Relaxed structures from a DFT study of these cases:
- a 2-atom W cluster on Si(100)-(2×1), with one Cl on each dimer atom
- a single W adatom on Si(100)-(2×1), with one Cl on each dimer atom
- a 3-atom W cluster on Si(100)-(2×1), with one Cl on each dimer atom

They can include metastable forms and reference structures, such as a clean host or a free molecule. Learned potentials proposed many of the starting structures, and made any amorphous part.

A slab (Cl8H16Si56W3), relaxed in PBEsol with the first 32 atoms held:
83
Lattice="10.8715 0 0 0 10.8715 0 0 0 29.4" pbc="T T F"
H 0.806 0.807 2.004
H 6.24 0.805 2
H 1.913 1.914 2.004
H 7.35 1.915 2
H 3.524 3.525 2.004
H 8.958 3.523 2
H 4.631 4.632 2.004
H 10.068 4.633 2
H 0.804 6.241 2
H 6.241 6.242 2.004
H 1.914 7.351 2
H 7.349 7.35 2.004
H 3.522 8.959 2
H 8.959 8.96 2.004
H 4.632 10.069 2
H 10.066 10.068 2.004
Si 0 0.001 2.927
Si 5.436 0.001 2.927
Si 2.718 2.719 2.927
Si 8.154 2.719 2.927
Si 0 5.437 2.927
Si 5.436 5.437 2.927
Si 2.718 8.155 2.927
Si 8.154 8.155 2.927
Si 4.077 1.36 4.286
Si 9.513 1.36 4.286
Si 1.359 4.078 4.286
Si 6.795 4.078 4.286
Si 4.077 6.796 4.286
Si 9.513 6.796 4.286
Si 1.359 9.514 4.286
Si 6.795 9.514 4.286
Si 8.127 0.026 5.644
Si 5.451 2.703 5.639
Si 10.847 2.746 5.644
Si 2.701 5.446 5.632
Si 8.17 5.422 5.639
Si 0.017 8.134 5.64
Si 5.428 8.172 5.632
Si 2.739 10.855 5.64
Si 1.358 1.368 6.923
Si 4.08 4.079 6.932
Si 6.794 6.793 6.932
Si 9.505 9.515 6.923
Si 1.351 6.766 7.043
Si 4.107 9.521 7.043
Si 6.776 1.363 7.073
Si 9.509 4.097 7.073
Si 0.056 10.817 8.236
Si 2.715 2.716 8.25
Si 5.451 5.421 8.261
Si 8.157 8.158 8.251
Si 2.763 8.11 8.362
Si 5.416 0.024 8.486
Si 8.12 2.753 8.453
Si 10.848 5.457 8.486
Si 9.57 1.304 9.63
Si 1.375 9.499 9.611
Si 1.408 4.015 9.712
Si 4.14 6.733 9.696
Si 6.859 9.465 9.713
Si 3.961 1.419 9.758
Si 6.728 4.144 9.782
Si 9.454 6.912 9.758
Si 0.582 2.096 10.827
Si 8.778 10.292 10.827
Si 2.237 0.331 10.944
Si 4.883 3.228 10.942
Si 3.197 4.951 10.92
Si 7.644 5.989 10.942
Si 5.922 7.675 10.92
Si 10.542 8.635 10.944
W 9.436 1.438 12.286
Cl 5.222 2.719 12.915
Cl 2.669 5.437 12.854
Cl 8.153 5.648 12.915
Cl 5.431 8.202 12.853
W 0.895 0.821 13.009
W 10.06 9.982 13.007
Cl 8.48 2.389 14.039
Cl 1.39 9.49 14.048
Cl 1.255 1.822 15.002
Cl 9.064 9.615 15.001

A slab (Cl8H16Si56W3), relaxed in rev-vdW-DF2 with the first 32 atoms held:
83
Lattice="10.8715 0 0 0 10.8715 0 0 0 29.4" pbc="T T F"
H 0.806 0.807 2.004
H 6.24 0.805 2
H 1.913 1.914 2.004
H 7.35 1.915 2
H 3.524 3.525 2.004
H 8.958 3.523 2
H 4.631 4.632 2.004
H 10.068 4.633 2
H 0.804 6.241 2
H 6.241 6.242 2.004
H 1.914 7.351 2
H 7.349 7.35 2.004
H 3.522 8.959 2
H 8.959 8.96 2.004
H 4.632 10.069 2
H 10.066 10.068 2.004
Si 0 0.001 2.927
Si 5.436 0.001 2.927
Si 2.718 2.719 2.927
Si 8.154 2.719 2.927
Si 0 5.437 2.927
Si 5.436 5.437 2.927
Si 2.718 8.155 2.927
Si 8.154 8.155 2.927
Si 4.077 1.36 4.286
Si 9.513 1.36 4.286
Si 1.359 4.078 4.286
Si 6.795 4.078 4.286
Si 4.077 6.796 4.286
Si 9.513 6.796 4.286
Si 1.359 9.514 4.286
Si 6.795 9.514 4.286
Si 2.703 5.445 5.646
Si 5.428 8.171 5.646
Si 8.128 0.025 5.657
Si 5.451 2.704 5.654
Si 10.848 2.745 5.657
Si 8.169 5.422 5.654
Si 0.017 8.134 5.652
Si 2.739 10.856 5.652
Si 1.359 1.368 6.946
Si 9.505 9.514 6.946
Si 4.081 4.079 6.959
Si 6.794 6.792 6.959
Si 6.781 1.366 7.099
Si 9.507 4.092 7.099
Si 1.352 6.767 7.068
Si 4.106 9.521 7.068
Si 2.714 2.717 8.285
Si 5.452 5.421 8.302
Si 8.156 8.159 8.285
Si 0.057 10.816 8.268
Si 2.756 8.117 8.402
Si 5.419 0.027 8.52
Si 8.127 2.746 8.502
Si 10.846 5.454 8.52
Si 9.58 1.293 9.692
Si 4.136 6.737 9.744
Si 1.37 9.503 9.667
Si 3.964 1.422 9.804
Si 1.403 4.012 9.763
Si 6.729 4.144 9.842
Si 9.451 6.909 9.804
Si 6.861 9.47 9.763
Si 0.584 2.098 10.906
Si 8.775 10.289 10.906
Si 2.264 0.317 11.019
Si 4.879 3.228 11.013
Si 3.183 4.963 10.983
Si 7.646 5.994 11.013
Si 5.911 7.69 10.983
Si 10.556 8.609 11.018
W 9.437 1.435 12.387
Cl 2.609 5.489 12.908
Cl 5.385 8.264 12.908
Cl 5.218 2.687 12.991
Cl 8.187 5.656 12.99
W 0.912 0.805 13.093
W 10.069 9.96 13.093
Cl 1.429 9.445 14.129
Cl 8.484 2.389 14.16
Cl 1.31 1.813 15.098
Cl 9.056 9.566 15.096
